WSTe [Cm, #8]; LDA; computed smallest direct gap 1.357 eV
AgAuS [Fddd], +1.2% biaxial strain in the (001) plane; PBE; computed smallest direct gap 1.094 eV